compound	space group	functional	remark	result
Ba12Au6N	R-3	r2SCAN meta-GGA	-	states at Fermi level with spin-orbit coupling 0.66 per eV per atom
hexagonal AlCTaZr	P-6m2, no. 187	r2SCAN meta-GGA	-	states at Fermi level with spin-orbit coupling 0.40 per eV per atom; cohesive energy with spin-orbit coupling 6.75 eV/atom
rhombohedral Al<sub>8</sub>MgNi<sub>6</sub>	R-3, no. 148	r2SCAN meta-GGA	-	unscreened plasma energy of free electrons 4.93 eV; least unscreened plasma energy over polarisations 4.36 eV; lowest plasmon 16.80 eV; sunlight absorbed by an opaque piece 45 %; daylight through a 10 nm film 36 %; width of hyperbolic range 0.00 eV
monoclinic H<sub>3</sub>KLi<sub>2</sub>O<sub>3</sub>	P2<sub>1</sub>/m, no. 11	r2SCAN+rVV10	-	mean Bader charge (K) 0.85 e; mean Bader charge (Li) 0.89 e; mean Bader charge (O) -1.43 e; mean Bader charge (H) 0.56 e
orthorhombic C<sub>2</sub>CoPu	Amm2, no. 38	r2SCAN meta-GGA	metallic, and in good metals electrons carry most of the heat	bulk over shear modulus 1.72; longitudinal sound speed 5.19 km/s; transverse sound speed 2.97 km/s; mean sound speed 3.30 km/s; Debye temperature 425 K; minimum lattice thermal conductivity 1.2 W/(m K)
tetragonal NiPt<sub>4</sub>Zn<sub>5</sub>	P4/mmm, no. 123	r2SCAN meta-GGA	-	formation energy -0.55 eV per atom
Ag3SnSe4	I-42m	r2SCAN+rVV10	metallic, and in good metals electrons carry most of the heat	bulk over shear modulus 6.17; longitudinal sound speed 3.38 km/s; transverse sound speed 1.23 km/s; mean sound speed 1.40 km/s; Debye temperature 140 K; minimum lattice thermal conductivity 0.36 W/(m K)
monoclinic AuGeRbS<sub>3</sub>	C2/m, no. 12	r2SCAN+rVV10	-	energy above hull 7 meV/atom; cohesive energy 3.69 eV/atom; density 4.56 g/cm³; formation energy with spin-orbit coupling -0.693 eV/atom
monoclinic CuO<sub>12</sub>P<sub>4</sub>Zn	C2/c, no. 15	r2SCAN meta-GGA	-	elastic constant (C46) -1.7 GPa
trigonal NiO<sub>6</sub>OsSr	P312, no. 149	r2SCAN+U shifted to the HSE06 gap	-	refractive index at 589 nm (across c) 2.69; refractive index at 589 nm (along c) 2.84
trigonal BiF<sub>6</sub>MnNa	P-31c, no. 163	r2SCAN+U	-	electron effective mass 0.90 electron masses
monoclinic Br<sub>3</sub>Ho	C2/m, no. 12	r2SCAN+rVV10 shifted to the HSE06 gap	-	refractive index at long wavelengths 1.87; electronic permittivity 3.49; refractive index at 589 nm 1.91; birefringence at long wavelengths 0.028; birefringence at 589 nm 0.032; Abbe number 28
orthorhombic SiY<sub>3</sub>Zn<sub>3</sub>	Imm2, no. 44	r2SCAN meta-GGA	-	electrons per atom (filled shells, Y 4d) 2.3; band centre from the Fermi level (filled shells, Y 4d) -1.65 eV; electrons per atom (filled shells, Zn 3d) 9.9; band centre from the Fermi level (filled shells, Zn 3d) -7.32 eV; electrons per atom (filled shells, Si 3p) 3.6; band centre from the Fermi level (filled shells, Si 3p) -2.61 eV
tetragonal FeGaHfRu	I-4m2, no. 119	r2SCAN meta-GGA	-	electrons per atom (filled shells, Ga 4s) 1.1; band centre from the Fermi level (filled shells, Ga 4s) -7.47 eV; electrons per atom (filled shells, Ga 4p) 2.4; band centre from the Fermi level (filled shells, Ga 4p) -3.51 eV
orthorhombic BaCoO<sub>7</sub>YZn<sub>3</sub>	Cmc2<sub>1</sub>, no. 36	r2SCAN+U	-	mean Bader charge (Ba) 1.61 e; mean Bader charge (Y) 2.25 e; mean Bader charge (Zn) 1.26 e; mean Bader charge (Co) 1.60 e; mean Bader charge (O) -1.32 e
triclinic KC<sub>2</sub>O<sub>4</sub>N<sub>5</sub>·2H<sub>2</sub>O	P1, no. 1	r2SCAN+rVV10	-	elastic constant (C44) 10.2 GPa; elastic constant (C55) 7.2 GPa; elastic constant (C66) 15.9 GPa; elastic constant (C14) -0.4 GPa; elastic constant (C15) 3.3 GPa; elastic constant (C16) -8.1 GPa
tetragonal Mn<sub>2</sub>PPt<sub>8</sub>	P4/mmm, no. 123	r2SCAN meta-GGA	-	unscreened plasma energy of free electrons 4.58 eV; least unscreened plasma energy over polarisations 4.27 eV; plasmonic quality −ε1/ε2 at 633 nm 0.12; sunlight absorbed by an opaque piece 37 %; daylight through a 10 nm film 17 %; width of hyperbolic range 0.00 eV
cubic NbSi	P2<sub>1</sub>3, no. 198	r2SCAN meta-GGA	-	shear modulus 84.0 GPa; Young's modulus 218 GPa; Poisson ratio 0.30; density 6.26 g/cm³; hydrostatic bulk modulus 182 GPa; universal anisotropy index 0.22
Ba8RhP3I4	R-3m	r2SCAN+rVV10	-	field gradient Vzz (Rh) -0.89 ×10²¹ V/m²; field gradient's asymmetry (Rh) 0.00; field gradient Vzz (P) 1.50 ×10²¹ V/m²; field gradient's asymmetry (P) 0.10
L12 Tl<sub>3</sub>Yb	-	r2SCAN meta-GGA	-	nearest neighbours (Yb–Tl) 3.37 Å
trigonal Al<sub>2</sub>CuNi<sub>3</sub>Ti<sub>2</sub>	P3m1, no. 156	r2SCAN meta-GGA	-	volume 13.3 Å³ per atom
tetragonal CaCdO<sub>2</sub>	P4/mmm, no. 123	r2SCAN meta-GGA	-	formation energy -2.25 eV per atom
rhombohedral Co<sub>8</sub>Hf<sub>3</sub>Pd	R3m, no. 160	r2SCAN meta-GGA	-	resistivity times mean free path along worst axis 23.9 ×10⁻¹⁶ Ω m²; spin polarisation of current 68 %
orthorhombic LaRh<sub>2</sub>Sn<sub>4</sub>	Pnma, no. 62	r2SCAN meta-GGA	-	states at the Fermi level per eV per atom of its element (La 5d) 0.37; states at the Fermi level per eV per atom of its element (La 4f) 0.077; states at the Fermi level per eV per atom of its element (Rh 4d) 0.32; states at the Fermi level per eV per atom of its element (Sn 5s) 0.053; states at the Fermi level per eV per atom of its element (Sn 5p) 0.20
orthorhombic Ge<sub>6</sub>Mg<sub>5</sub>Pr<sub>4</sub>	Cmc2<sub>1</sub>, no. 36	r2SCAN meta-GGA	-	states at the Fermi level per eV per atom of its element (Pr 5d) 0.15; states at the Fermi level per eV per atom of its element (Ge 4s) 0.004; states at the Fermi level per eV per atom of its element (Ge 4p) 0.10
orthorhombic Cu<sub>3</sub>Ti	Pmmn, no. 59	r2SCAN meta-GGA	-	resistivity times mean free path along worst axis 17.1 ×10⁻¹⁶ Ω m²
TmPd2Si	Pnma	r2SCAN meta-GGA	-	elastic constant (C44) 48.6 GPa; elastic constant (C55) 66.3 GPa; elastic constant (C66) 58.9 GPa
tetragonal Ga<sub>4</sub>La<sub>2</sub>Ni<sub>3</sub>Pd	P-4m2, no. 115	r2SCAN meta-GGA	-	plasma frequency 4.02 eV; rms Fermi velocity 3.88 ×10⁵ m/s; resistivity times mean free path 12.6 ×10⁻¹⁶ Ω m²; lowest plasma frequency 2.71 eV; highest plasma frequency 4.54 eV; resistivity times mean free path along best axis 9.81 ×10⁻¹⁶ Ω m²
orthorhombic Mn<sub>2</sub>O<sub>5</sub>P	Pnma, no. 62	HSE06 hybrid DFT	-	calculated least direct gap 2.54 eV
monoclinic Cu<sub>2</sub>C<sub>5</sub>NH<sub>4</sub>SBr	Pc, no. 7	r2SCAN meta-GGA	-	electron density of states mass 2.4 m_e; effective density of conduction states at 300 K 9.6e+19 per cm³; distance to the next conduction band 0.06 eV; hole mass 1.2 m_e; hole density of states mass 2.5 m_e; effective density of valence states at 300 K 1e+20 per cm³
Na2TiVO5	Cmc21	r2SCAN+U	-	mean Bader charge (Na) 0.88 e; mean Bader charge (Ti) 2.33 e; mean Bader charge (V) 2.12 e; mean Bader charge (O) -1.24 e
orthorhombic C<sub>5</sub>H<sub>9</sub>FN<sub>2</sub>O<sub>3</sub>	P2<sub>1</sub>2<sub>1</sub>2<sub>1</sub>, no. 19	r2SCAN+rVV10	-	electron density of states mass 2.6 m_e; effective density of conduction states at 300 K 1.1e+20 per cm³; distance to the next conduction band 0.00 eV; hole mass 8.2 m_e; hole density of states mass 9.2 m_e; effective density of valence states at 300 K 7e+20 per cm³